Computed values

Formula & Space group & Theory & Result \\
\hline
Ti$_2$PdCuGa$_2$ & P-6m2, #187 & r²SCAN & occupation n_3d per Ti atom 2.8; barycentre of the filled part of the Ti 3d band referenced to the Fermi energy -1.80 eV; occupation n_4d per Pd atom 9.2; barycentre of the filled part of the Pd 4d band referenced to the Fermi energy -3.99 eV; occupation n_3d per Cu atom 9.7; barycentre of the filled part of the Cu 3d band referenced to the Fermi energy -3.54 eV \\
KTb(C$_2$O$_4$)(SO$_4$)·H$_2$O & P2$_1$/c, #14 & r2SCAN+rVV10 & occupation n_3p per K atom 6.0; mean energy of the filled potassium 3p states measured from the valence band edge -11.14 eV; occupation n_5d per Tb atom 1.2; mean energy of the filled terbium 5d states measured from the valence band edge -4.19 eV; occupation n_1s per H atom 0.4; mean energy of the filled hydrogen 1s states measured from the valence band edge -7.16 eV \\
SrBi$_4$Fe$_5$O$_{15}$ & P1, #1 & r2SCAN+U & occupation n_6s per Bi atom 1.7; mean energy of the filled bismuth 6s states measured from the valence band edge -8.36 eV; occupation n_6p per Bi atom 1.4; mean energy of the filled bismuth 6p states measured from the valence band edge -3.40 eV; occupation n_3d per Fe atom 5.7; mean energy of the filled iron 3d states measured from the valence band edge -5.29 eV \\
Y$_{12}$Co$_5$In & Immm, #71 & r²SCAN & occupation n_4d per Y atom 2.1; barycentre of the filled part of the Y 4d band referenced to the Fermi energy -1.42 eV; occupation n_3d per Co atom 7.9; barycentre of the filled part of the Co 3d band referenced to the Fermi energy -1.90 eV; occupation n_5s per In atom 1.2; barycentre of the filled part of the In 5s band referenced to the Fermi energy -5.55 eV \\
YSc2Sb & Cmcm & r2SCAN+rVV10 & occupation n_4d per Y atom 2.2; barycentre of the filled part of the Y 4d band referenced to the Fermi energy -1.92 eV; occupation n_3d per Sc atom 1.9; barycentre of the filled part of the Sc 3d band referenced to the Fermi energy -1.09 eV; occupation n_5s per Sb atom 1.5; barycentre of the filled part of the Sb 5s band referenced to the Fermi energy -9.95 eV \\
La2Fe14C & P42/mnm & r²SCAN & occupation n_5d per La atom 2.6; barycentre of the filled part of the La 5d band referenced to the Fermi energy -2.21 eV; occupation n_4f per La atom 0.2; barycentre of the filled part of the La 4f band referenced to the Fermi energy -1.53 eV; occupation n_3d per Fe atom 6.7; barycentre of the filled part of the Fe 3d band referenced to the Fermi energy -2.48 eV \\
NH4Zn(HPO4)(H2PO4) & P21/c & r2SCAN+rVV10 & occupation n_3p per P atom 1.1; mean energy of the filled phosphorus 3p states measured from the valence band edge -5.13 eV; occupation n_2p per O atom 5.1; mean energy of the filled oxygen 2p states measured from the valence band edge -2.88 eV \\
Ag$_6$ZnGa$_5$ & C2/m, #12 & r²SCAN & occupation n_4p per Ga atom 2.3; barycentre of the filled part of the Ga 4p band referenced to the Fermi energy -3.89 eV \\
LaAg$_4$Sn & F-43m, #216 & r²SCAN & occupation n_5s per Sn atom 1.6; barycentre of the filled part of the Sn 5s band referenced to the Fermi energy -7.41 eV; occupation n_5p per Sn atom 3.1; barycentre of the filled part of the Sn 5p band referenced to the Fermi energy -2.76 eV \\
Cu$_8$AuSe$_6$ & R-3, #148 & r²SCAN & occupation n_3d per Cu atom 9.7; barycentre of the filled part of the Cu 3d band referenced to the Fermi energy -2.74 eV; occupation n_5d per Au atom 9.5; barycentre of the filled part of the Au 5d band referenced to the Fermi energy -4.35 eV; occupation n_4p per Se atom 4.7; barycentre of the filled part of the Se 4p band referenced to the Fermi energy -3.66 eV \\
CaLaAuSn & F-43m, #216 & r²SCAN & occupation n_5s per Sn atom 1.5; barycentre of the filled part of the Sn 5s band referenced to the Fermi energy -7.31 eV; occupation n_5p per Sn atom 3.4; barycentre of the filled part of the Sn 5p band referenced to the Fermi energy -1.78 eV \\
Sr2Ir3PdGa4 & P-4m2 & r²SCAN & occupation n_5d per Ir atom 8.3; barycentre of the filled part of the Ir 5d band referenced to the Fermi energy -2.43 eV; occupation n_4d per Pd atom 9.3; barycentre of the filled part of the Pd 4d band referenced to the Fermi energy -3.47 eV; occupation n_4s per Ga atom 1.3; barycentre of the filled part of the Ga 4s band referenced to the Fermi energy -6.83 eV \\
Ba$_2$Au$_3$Ge$_5$ & Ibam, #72 & r²SCAN & occupation n_4p per Ge atom 3.0; barycentre of the filled part of the Ge 4p band referenced to the Fermi energy -3.23 eV \\
pyrochlore Gd$_2$Sn$_2$O$_7$ & - & r²SCAN & occupation n_5d per Gd atom 1.1; mean energy of the filled gadolinium 5d states measured from the valence band edge -2.42 eV; occupation n_4f per Gd atom 7.1; mean energy of the filled gadolinium 4f states measured from the valence band edge -2.45 eV; occupation n_5s per Sn atom 0.7; mean energy of the filled tin 5s states measured from the valence band edge -6.09 eV \\
TiTa4Nb & P-3m1 & r²SCAN & occupation n_3d per Ti atom 2.8; barycentre of the filled part of the Ti 3d band referenced to the Fermi energy -1.28 eV; occupation n_5d per Ta atom 4.0; barycentre of the filled part of the Ta 5d band referenced to the Fermi energy -1.67 eV; occupation n_4d per Nb atom 4.4; barycentre of the filled part of the Nb 4d band referenced to the Fermi energy -1.66 eV \\
InSbS$_3$ & C2/m, #12 & r2SCAN+rVV10 & occupation n_3p per S atom 4.6; mean energy of the filled sulfur 3p states measured from the valence band edge -2.89 eV \\